Computed values

InSbO₄ (indium antimonate) in I4₁md was studied in HSE06, where its volume equals 12.2 Å³/atom.
calcium beryllium arsenide (CaBeAs₂) in P4/nmm was studied in r2SCAN+rVV10, where its volume equals 18.8 Å³/atom.
Within PBEsol, scandium nickel phosphide (ScNi₄P₂) in P4₂/mnm is found to have a volume of 11.8 Å³/atom.
scandium titanium hydride (ScTiH₄) in P4/mmm was studied in r²SCAN, where its volume equals 8.1 Å³/atom.